Calculated properties

amorphous indium gallium zinc oxide with an atomic ratio of In:Ga:Zn = 5:1:3, In atom (bonded to 6 O; 3.94 Å from the defect) at an O vacancy with one H 3.0 Å away (charge -1; as H on metal; the missing O was bonded to 1 Ga and 2 Zn; the metals nearest to the vacant site are Ga at 1.6 Å, Zn at 1.7 Å, Zn at 2.0 Å, Zn at 3.0 Å and Zn at 3.2 Å) by r2SCAN (remark: such values missed their lab check, which had only other elements; a learned potential made the glass; it may ionize in a larger cell; metals trap two of the electrons, and in HSE06 such forms are almost never as stable as charge +1; the sign means little, as η is near 1) -> quadrupole coupling constant C_Q of ¹¹⁵In 196 MHz, ηQ 0.91
InGaZnO4 in P2/m, Li on Zn's site next to Zn on Ga's site, Ga and Zn ordered in rows, charge +1, spin 3/2, about C1 symmetry by PBEsol on HSE06 geometries -> combined contribution of all gallium atoms to the net spin magnetisation -0.03 electrons, combined contribution of all indium atoms to the net spin magnetisation -0.01 electrons, combined contribution of all lithium atoms to the net spin magnetisation -0.01 electrons, combined contribution of all oxygen atoms to the net spin magnetisation 2.79 electrons, combined contribution of all zinc atoms to the net spin magnetisation 0.24 electrons
fully strained Si₀.₇₅Ge₀.₂₅ on Si(001), Si atom (bonded to 3 Si at 2.35 to 2.49 Å; 2.1 Å from the defect's centre; 7.5 Å into the Si0.75Ge0.25 from the other interface) at a Si vacancy (charge 0; 7.6 Å into the Si0.75Ge0.25 from the interface) in a stack by PBEsol ΔSCF on HSE06 geometries (remark: atoms' shifts narrowly missed their lab check; one small model of the interface; the frozen core made Si's shifts 12% too large in test molecules) -> Si 2p binding energy shift referenced to the average in the interior of defect-free Si₀.₇₅Ge₀.₂₅ -0.13 eV, initial-state component of the Si 2p binding-energy shift, referenced to the average peak position inside the pristine Si₀.₇₅Ge₀.₂₅ 0.29 eV, Si 2p final-state shift vs. the average peak position in the interior of the pristine Si₀.₇₅Ge₀.₂₅ -0.42 eV
amorphous indium gallium zinc oxide with an atomic ratio of In:Ga:Zn = 1:2:1, O atom (of a hydroxyl; neighbours Ga at 1.84 Å (which has 4 O), In at 2.11 Å (6 O); H at 1.002 Å; 1.0 Å from the defect) at an O vacancy holding two H (charge +2; as one H on metal and a hydroxyl; the missing O was bonded to 1 In, 1 Ga and 1 Zn; nearest metals Zn at 1.9 Å, Ga at 2.1 Å, In at 2.9 Å, Ga at 3.3 Å and Ga at 3.3 Å) by LAK on r2SCAN geometries (remark: such values missed their lab check; a learned potential made the glass; the sign means little, as η is near 1) -> nuclear quadrupole coupling constant C_Q of ¹⁷O 5.30 MHz, ηQ 0.96
normal Si–Si bond plus one extra H atom near the interface of SiO₂ with Si₀.₇₅Ge₀.₂₅(001) pseudomorphically strained to Si, z = 1.6 Å into Si₀.₇₅Ge₀.₂₅, with z = 0 at interface 1 by r2SCAN (remark: one site in one model; its depth differs with its charge; not checked against measurements) -> binding energy with respect to atomic H (positive = exothermic binding), q = 0 → 0 1.06 eV, H removal energy referenced to the free atom at EF = Ev + Eg of Si₀.₇₅Ge₀.₂₅ (positive if bound) 1.33 eV
bare Rh(111), band of the antisymmetric C-H stretch of CH3 bonded to C (the 3rd highest in wavenumber of 3 such; one mode per cell) at the reacting site after the step ZnEt2 → ZnEt* + Et*, 1.0 nm² cell by rev-vdW-DF2 (remark: the product may have lower forms) -> average length of the stretching bonds 1.108 Å
clean Si(001)-2×1, strained by +1.5% in its plane, neutral Te atom on Si's site, 2.44 nm² cell by r2SCAN+rVV10 -> average bond length between Te in the second atomic layer and its host neighbors 2.67 Å, average Te–host bond length for Te in the sixth atomic layer 2.65 Å, average Te–host bond length, ninth atomic layer 2.66 Å
GaN (gallium nitride), complex formed by substitutional B on the Ga site and substitutional As on the N site, total magnetic moment 1 μB for q = +1 and 0 μB for q = 0 by HISS (remark: this method missed its lab check) -> donor level (+/0) above Ev 0.90 eV, donor level (+/0) below Ec 3.16 eV
monoclinic hafnium oxide, interstitial Ni, total magnetic moment 1 μB for q = +3 and 0 μB for q = +2 by HISS (remark: such values missed their lab check) -> Franck–Condon shift dFC in charge state +3, from the geometry of charge state +2 0.88 eV, Huang–Rhys factor on the q = +3 potential energy surface, starting from the q = +2 structure 22, effective phonon frequency ħΩ for charge state +3 in the +3/+2 configuration coordinate diagram 32 meV, Franck–Condon shift dFC in charge state +2, from the geometry of charge state +3 0.97 eV, Huang–Rhys factor on the q = +2 potential energy surface, starting from the q = +3 structure 23, effective phonon frequency ħΩ for charge state +2 in the +3/+2 configuration coordinate diagram 35 meV
Si (silicon), complex formed by interstitial Ni and a substitutional In atom, charge 0, spin 1/2, about Cs symmetry, nucleus: Si with 4 Si at 2.36 Å, 5.89 Å from the atom with the most spin, mean of 2 alike by HSE06 (remark: the isotropic part lacks core polarization) -> A_iso(²⁹Si) -15.3 MHz, ²⁹Si anisotropic HFCC A_aniso (A∥ = A_iso + 2A_aniso) -2.34 MHz
Ge(111), with one H on each top Ge atom, etch step (*Ge)GeH2F + HF(g) → *GeH + GeH2F2(g) (HF breaking the last Ge-Ge back bond), 1.25 nm² cell by transition-state theory on HSE06-D3(BJ)//r2SCAN+rVV10 with a ωB97M-V cluster correction (remark: r2SCAN+rVV10 missed its lab check on barriers) -> log10 reaction rate (s⁻¹ per free site, from gas, 1 Torr, 25 °C) -23.3, log10 reaction rate (s⁻¹ per free site, from gas, 1 Torr, 250 °C) -12.2, log10 reaction rate (s⁻¹ per free site, from gas, 1 Torr, 600 °C) -6.1, log10 of the rate constant in s⁻¹ for reaction from the adsorbed state at 25 °C -19.4, log10 of the rate constant in s⁻¹ for reaction from the adsorbed state at 250 °C -5.9, log10 of the rate constant in s⁻¹ for reaction from the adsorbed state at 600 °C 1.2
subsurface B interstitial in W(100), 1.2 boron atoms per nm², in the most stable of the sites lying up to 2.15 Å under the surface by RPBE on rescaled rev-vdW-DF2 geometries (remark: the same calculation in rev-vdW-DF2 missed its lab check on pure metals; a host atom moved far off its site) -> ΔE_abs for BH₃(g) → B(abs) + 3/2 H₂(g) (negative if exothermic) -0.53 eV, E_rel with respect to B_ads 1.72 eV
SiO2 on 4H-SiC(1-100), C atom (bonded to 4 Si at 1.82 to 2.00 Å; 2.0 Å from the defect's centre; 0.3 Å into the 4H-SiC from the interface) at a Si dangling bond (backed by three C) (charge -1; at the interface) in a stack by PBEsol ΔSCF on HSE06 geometries (remark: atoms' shifts narrowly missed their lab check; one small model of the interface) -> ΔEB(C 1s) relative to the mean EB inside the 4H-SiC without the defect -0.77 eV, initial-state contribution to the C 1s core-level shift relative to the mean line position inside defect-free 4H-SiC -0.89 eV, C 1s CLS, final-state part (ref. mean line inside defect-free 4H-SiC) 0.12 eV
TiSi₂ (titanium disilicide) in #63, (010) cleavage, C49 (a < c < b), cut at a 1.57 Å interlayer spacing, terminations Si / Si by RPBE on rescaled r2SCAN geometries (remark: not checked against measurements) -> relaxed work of separation W_sep in the 1×1 surface cell (both surfaces combined) 3.10 J/m^2, unrelaxed cleavage energy (total for both faces) 3.18 J/m^2, peak cohesive stress in unrelaxed cleavage, approximated by the stress at r2SCAN's peak-stress opening 25.8 GPa
baddeleyite (zirconia), complex formed by substitutional N on the O site and substitutional Mg on the Zr site, charge 0, spin 1/2, on the O site with 3 Zr at a mean 2.09 Å, about C1 symmetry, nucleus: N with 1 O at 1.37 Å, 2 Zr at 2.24 to 2.26 Å and 1 Mg at 2.39 Å, part of the defect and with the most spin by HSE06 -> spin-up minus spin-down p occupation in the atom's PAW sphere 0.471 electrons
adsorbed cobalt cluster of 4 atoms on clean AlN(101̄0), putative global minimum, unreacted with the surface by HSE06+D3(BJ)//r2SCAN+rVV10 (remark: the same calculation in r2SCAN+rVV10 missed its lab check) -> average adatom–adatom binding energy per atom of the cluster, isolated-adatom reference (positive = attractive) 0.34 eV, energy released per atom on forming the adsorbed cluster from free gas-phase atoms (positive if exothermic) 2.69 eV, ΔE of fission into supported clusters of size 2 and 2 -0.16 eV
wurtzite Al₀.₈₆Sc₀.₁₄N(0001) capacitor with N-terminated WN(0001) electrodes under short-circuit boundary conditions, 8 cation planes thick, ordered alloy with zigzag chains of the rarer cation, NiAs-type WN strained to fit the film, abrupt single-domain model, at the interface that the polarization points toward by r2SCAN+rVV10 (remark: not checked against measurements; an electrode reconstructed) -> 2D density of Al(film)···N(electrode) close contacts 9.9 per nm², shortest Al(film)–N(electrode) distance 1.97 Å, mean interfacial bond length between film Al and electrode N 2.04 Å, 2D density of Sc(film)···N(electrode) close contacts 4.9 per nm², shortest Sc(film)–N(electrode) distance 2.30 Å, mean interfacial bond length between film Sc and electrode N 2.31 Å
α-quartz germanium dioxide in #152, complex formed by interstitial H and substitutional Al on the Ge site, charge 0, C1 symmetry, local vibrational mode: the 3rd highest of 6, in a phonon gap by r2SCAN (remark: its lab check passed, but had no case like this) -> harmonic frequency ω 675 cm⁻¹, wavenumber ν̃ in the harmonic approximation for ²H on the defect's H site 656 cm⁻¹, harmonic LVM frequency with one ¹⁶O located 0.98 Å from the defect H replaced by ¹⁸O 670 cm⁻¹
elementary step *AlF + *H → *Al + *HF on the Al-terminated (101̄1) surface of Ni₂Al₃ by optB88-vdW//rev-vdW-DF2 (remark: the same calculation in rev-vdW-DF2 missed its lab check; a lower path, on which other bonds change too, may exist) -> reaction barrier referenced to the separately adsorbed reactants 2.70 eV
gaseous SiH2(nBu), name: butyldihydridosilicon by G0W0@ωB97X-D3(BJ)//ωB97X-D3(BJ) (remark: not checked against measurements) -> ionisation energy of occupied level 1, counted from the highest, degenerate levels grouped 8.1 eV, ionisation energy of occupied level 2, counted from the highest, degenerate levels grouped 11.1 eV, ionisation energy of occupied level 3, counted from the highest, degenerate levels grouped 11.8 eV, ionisation energy of occupied level 4, counted from the highest, degenerate levels grouped 12.0 eV, ionisation energy of occupied level 5, counted from the highest, degenerate levels grouped 12.4 eV, ionisation energy of occupied level 6, counted from the highest, degenerate levels grouped 12.5 eV
W(001)/o-Hf₀.₅Zr₀.₅O₂/W(001) capacitor with an excess of 6.0 O/nm², O atom (bonded to 1 W at 1.94 Å and 2 Zr at 2.13 to 2.18 Å; 3.2 Å from the defect's centre; 2.0 Å into the orthorhombic Hf0.5Zr0.5O2 from the electrode's outer plane that the polarization points towards) at interstitial N (in the electrode's outer plane that the polarization points towards) in a stack by LAK ΔSCF on r2SCAN geometries (remark: atoms' shifts narrowly missed their lab check; one small model of the interface; the stack has a lower, rebuilt form; atoms move off their sites) -> O 1s core-level shift (CLS) referenced to the same atom in the defect-free cell 0.19 eV
the reaction CH3OH* → CH3* + OH* on Mo(321) precovered with 2.7 CH2CHCH2 per nm², 1.11 nm² cell by r2SCAN+rVV10//rev-vdW-DF2 (remark: the same calculation in rev-vdW-DF2 missed its lab check on clean surfaces' barriers; a structure isn't fully relaxed) -> forward barrier Ea,fwd, referenced to the adsorbed reactant 0.73 eV, reverse Ea relative to isolated adsorbed products 2.91 eV, transition-state destabilisation relative to the clean surface, both energies referenced to the gas (positive = less stable) 0.28 eV
magnesium- and silicon-codoped wurtzite GaN, with 8.33% and 8.33% of cation sites occupied, respectively, (0001) thin film under +2% biaxial strain, one quasirandom Ga₄₀Mg₄Si₄N₄₈ supercell by r2SCAN (remark: not checked against measurements) -> kt² 3.1 %
Ru2Al3 in I4/mmm, dissolved Ir, rich limits set by the pure elements or spontaneous vacancies, ignoring other compounds by r2SCAN (remark: this method missed its lab check) -> activation energy for Ru-vacancy-mediated diffusion at equilibrium under Ru-rich conditions, referenced to the most stable site 6.10 eV, Al-rich equilibrium activation enthalpy of diffusion via V_Ru, with its most stable site as the zero of energy 4.18 eV